Cl⁻ production by DEA to gas-phase ZrCl4(AsH3) with ZrCl3(AsH3) as the neutral fragment by ωB97M-V//ωB97X-D3(BJ) (remark: not checked against measurements) => thermochemical threshold at 0 K 1.11 eV